First-principles data

Task: estimate the HSE06 (partly with r2SCAN force constants) + T-matrix result for a B_In center in ZnInGaO4 (IGZO) (R3m, no. 160) (ordered model, charge state 0, off-center B after relaxation, akin to a vacancy–interstitial complex) (remark: not checked against measurements; the real, disordered material conducts heat much less well).
Answer: lowest resonant phonon-scattering frequency, sharp or broad, from the scattering phase shifts 2.4 THz

Task: estimate the PBEsol (partly with r2SCAN force constants) + T-matrix result for Mn on C's site in C (Fd-3m) (charge -1) (remark: not checked against measurements; from a small supercell, whose images affect the defect strongly).
Answer: lowest resonant phonon-scattering frequency, sharp or broad, from the scattering phase shifts 8.5 THz

Task: estimate the HSE06 (partly with r2SCAN force constants) + T-matrix result for a La_C center in 4H-carborundum (4H, C(h) site, q = +3, La off-site after relaxation) (remark: not checked against measurements; the defect's scattering is probably a little low; a charged defect's resonance can depend on the cell's size; from a small supercell, whose images affect the defect strongly).
Answer: lowest resonant phonon-scattering frequency, sharp or broad, from the scattering phase shifts 2.9 THz

Task: estimate the HSE06 (partly with r2SCAN force constants) + T-matrix result for a Te_Si center in Si (elemental silicon) (charge-neutral) (remark: not checked against measurements; rough, as its electronic state depends on the k-points; the force constants are rough).
Answer: lowest resonant phonon-scattering frequency, sharp or broad, from the scattering phase shifts 2.2 THz

Q: What does HSE06 (partly with r2SCAN force constants) + T-matrix give for Pb on Ge's site in zinc-blende GeSi (F-43m) (ordered model, neutral) (remark: not checked against measurements; the real, disordered material conducts heat much less well)?
A: The lowest resonant phonon-scattering frequency, sharp or broad, from the scattering phase shifts is 1.9 THz.

Q: What does HSE06 (partly with r2SCAN force constants) + T-matrix give for interstitial Na in wurtzite ZnO (P63mc) (charge +1) (remark: not checked against measurements; the defect's scattering is probably a little low; a charged defect's resonance can depend on the cell's size)?
A: The lowest resonant phonon-scattering frequency, sharp or broad, from the scattering phase shifts is 2.7 THz.

Q: What does PBEsol (partly with r2SCAN force constants) + T-matrix give for P on Al's site in α-Al2O3 (R-3c) (charge -2, P relaxed off the site) (remark: not checked against measurements; the defect's scattering is probably a little low; a charged defect's resonance can depend on the cell's size)?
A: The lowest resonant phonon-scattering frequency, sharp or broad, from the scattering phase shifts is 3.9 THz.